Pd12GaSb3 (space group P4/mmm, #123)
functional: r2SCAN
lattice parameter a: 4.000 Å
c lattice constant: 15.85 Å

Zr2Pt2GaSb (space group Fdd2, #43), As-for-Sb substitution (As_Sb), 1-in-4 replacement
functional: r2SCAN
lattice parameter a: 8.856 Å
lattice parameter b: 8.859 Å
c lattice constant: 12.53 Å
average distance from the dopant site to its 4 nearest neighbors: 2.707 Å
relative change in mean atomic volume: -1.197 %

Au2Cu13 (space group P-1, #2), Hg-for-Au substitution (Hg_Au), 1-in-4 replacement
functional: r2SCAN
lattice parameter a: 5.774 Å
lattice parameter b: 5.848 Å
c lattice constant: 6.386 Å
average distance from the dopant site to its 12 nearest neighbors: 2.672 Å
relative change in mean atomic volume: 0.755 %

LaYInGa (space group P4mm)
functional: r2SCAN
lattice parameter a: 3.743 Å
c lattice constant: 7.615 Å
crystal density: 6.418 g/cm^3
mean nearest-neighbor separation: 3.183 Å
shortest interatomic contact: 3.101 Å

YGa5Al (space group P4/mmm, #123)
functional: r2SCAN
remark: doubtful: the k-mesh, or the interpolation on it, may be too coarse
lattice parameter a: 4.519 Å
c lattice constant: 6.653 Å

Fe2Co3 (space group I4/mmm, #139), Ni-for-Co substitution (Ni_Co) (8-fold site), 1-in-15 replacement
functional: PBEsol
lattice parameter a: 2.794 Å
c lattice constant: 13.96 Å
average distance from the dopant site to its 8 nearest neighbors: 2.447 Å
relative change in mean atomic volume: 0.038 %

ZrNi2P2 (space group I4/mmm, #139), Mo-for-Zr substitution (Mo_Zr), 1-in-5 replacement
functional: r2SCAN
lattice parameter a: 3.676 Å
c lattice constant: 9.557 Å
average distance from the dopant site to its 16 nearest neighbors: 2.944 Å
relative change in mean atomic volume: 0.324 %

TeAsCl, S-for-Cl substitution (S_Cl) in a sheet, 1-in-12 replacement
functional: PBEsol
lattice parameter a: 3.847 Å
geometric thickness (center to center of the outermost atoms): 3.221 Å
average distance from the dopant site to its 3 nearest neighbors: 2.466 Å
per-atom area change ΔA/A0: -0.752 %

PdP3 (space group Im-3, #204), S-for-P substitution (S_P), 1-in-24 replacement
functional: r2SCAN
lattice parameter a: 8.197 Å
average distance from the dopant site to its 4 nearest neighbors: 2.393 Å
relative change in mean atomic volume: 0.643 %

In2Ga5P2As5 (space group Cm)
functional: r2SCAN
lattice parameter a: 13.44 Å
lattice parameter b: 4.046 Å
c lattice constant: 12.18 Å

Fe6GaSi (space group P4/mmm, #123)
functional: PBEsol
lattice parameter a: 3.955 Å
c lattice constant: 5.609 Å

Zr3Te2 (space group I4/mmm, #139), Br-for-Te substitution (Br_Te), 1-in-10 replacement
functional: r2SCAN+D3(BJ)
lattice parameter a: 3.733 Å
c lattice constant: 18.08 Å
average distance from the dopant site to its 5 nearest neighbors: 2.866 Å
relative change in mean atomic volume: -0.723 %

Co4Pt3Pd (space group P4/mmm), Ir substituting for Pt (site 1 of 2), 8.33% Ir
functional: PBEsol
lattice parameter a: 2.655 Å
c lattice constant: 14.61 Å
average distance from the dopant site to its 12 nearest neighbors: 2.605 Å
relative change in mean atomic volume: -0.078 %

Au2Zn3Sn2 (space group P63/mmc, #194), Ga-for-Sn substitution (Ga_Sn), 1-in-12 replacement
functional: r2SCAN
lattice parameter a: 4.479 Å
c lattice constant: 15.79 Å
average distance from the dopant site to its 7 nearest neighbors: 2.806 Å
relative change in mean atomic volume: -1.087 %

gamma-TiAl, Fe-for-Al substitution (Fe_Al), 6.25% Fe doping
functional: r2SCAN
remark: doubtful: the cells may be in different spin or electronic states, so their differences needn't come from the stated change
lattice parameter a: 2.808 Å
c lattice constant: 4.018 Å
average distance from the dopant site to its 12 nearest neighbors: 2.743 Å
relative change in mean atomic volume: -1.382 %

AgSO4 (space group P-1, #2), P-for-S substitution (P_S), 1-in-6 replacement
functional: r2SCAN
lattice parameter a: 4.721 Å
lattice parameter b: 4.762 Å
c lattice constant: 8.105 Å
average distance from the dopant site to its 4 nearest neighbors: 1.541 Å
relative change in mean atomic volume: -0.108 %

In3Sn (space group Pm-3m)
functional: r2SCAN
lattice parameter a: 4.739 Å

Ti4BiN2S (space group P-6m2, #187)
functional: r2SCAN
lattice parameter a: 3.249 Å
c lattice constant: 12.03 Å

InGaAlN3 (space group P63mc), Pb substituting for In, 1 in 8
functional: r2SCAN
lattice parameter a: 3.269 Å
c lattice constant: 16.22 Å
average distance from the dopant site to its 4 nearest neighbors: 2.216 Å
relative change in mean atomic volume: 0.943 %

Ruddlesden–Popper Sr3Ti2O7 (space group I4/mmm), Na substituting for Sr (12-fold site), 1 in 6
functional: r2SCAN
lattice parameter a: 3.902 Å
c lattice constant: 20.31 Å
average distance from the dopant site to its 12 nearest neighbors: 2.770 Å
relative change in mean atomic volume: -0.668 %

MgFeRhPt (space group F-43m, #216), Ni-for-Rh substitution (Ni_Rh), 1-in-8 replacement
functional: r2SCAN
lattice parameter a: 6.103 Å
average distance from the dopant site to its 8 nearest neighbors: 2.610 Å
relative change in mean atomic volume: -0.554 %

L10 AuCu, Li-for-Cu substitution (Li_Cu), 1-in-16 replacement
functional: r2SCAN
remark: doubtful: the k-mesh, or the interpolation on it, may be too coarse
lattice parameter a: 2.847 Å
c lattice constant: 3.584 Å

Pd2Al (space group Pnma)
functional: PBEsol
lattice parameter a: 5.382 Å
lattice parameter b: 4.062 Å
c lattice constant: 7.762 Å

MgCdZn4S6 (space group P3m1, #156)
functional: HSE06
lattice parameter a: 3.913 Å
c lattice constant: 19.27 Å